Calculated properties

trigonal Hf2O (No. 164) by HSE06 -> computed electronic band gap 0.00 eV
orthorhombic TiIrPtAu (No. 47) by RPA@PBEsol (remark: doubtful: it includes the strain energy of another functional's geometry) -> formation energy per atom -0.56 eV per atom
orthorhombic AlBN2 (No. 31) by PBEsol -> bulk elastic modulus 258 GPa
GaAsS4 (I-4), on the lattice of InAsS4 by LDA -> computed direct band gap 1.825 eV
AgZn2GaTe4 (I-42m) by MACE-MPA-0 (machine-learned potential) (remark: without LO-TO splitting) -> highest phonon wavenumber at q = 0 (without LO–TO splitting) 191 cm-1
NaAuF4 (I4/mcm) by LDA -> formation energy per atom -1.93 eV per atom
SrPtAuZn (R3m), on the lattice of SrPtCuZn by MACE-MPA-0 (machine-learned potential) (remark: without LO-TO splitting) -> highest phonon wavenumber at q = 0 (without LO–TO splitting) 194 cm-1
orthorhombic scandium tantalate (No. 36) by RS-DDH -> computed electronic band gap 5.78 eV
CaCu2Zn2B (P4/mmm), on the lattice of CaRu2Zn2B by PBEsol -> N(E) within ~0.2 eV of EF 0.271 states/eV per atom, direction-averaged Drude plasma frequency 4.435 eV, Drude plasma frequency for light polarized in the basal plane 5.009 eV, Drude plasma frequency for light polarized along c 2.971 eV, orientationally averaged ρλ figure of merit 18.65 10⁻¹⁶ Ω m², product of resistivity and electron mean free path in the ab plane 14.89 10⁻¹⁶ Ω m²
Li2LaLuTe4 (P2/m) by PBEsol -> computed direct band gap 0.868 eV
tetragonal Pb5SSe3Te (No. 107), uniaxial [001] strain of -1.5% by PET-OMat-S (machine-learned potential) -> lowest zone-center optical phonon frequency (negative if imaginary) -54.38 cm-1
triclinic Hf3STe3Se2 (No. 1) by LDA -> N(E) within ~0.4 eV of EF 0.174 states/eV per atom
Ca3SeC3 (P-6m2), -0.75% uniaxial strain along [0001] by SG4 -> energy relative to the unstrained structure 0.443 meV atom⁻¹, uniaxial stress (+ tensile, − compressive) -0.939 GPa
monoclinic Ba2AgAuSb2 (No. 7) by TPSSh -> computed electronic band gap 0.24 eV
trigonal Co2Si2Ge (No. 164) by TM -> volume 12.2 A^3/atom
PtNi2Ge3 (P4/mmm) by PBEsol -> N(E) within ~0.2 eV of EF 0.497 states/eV per atom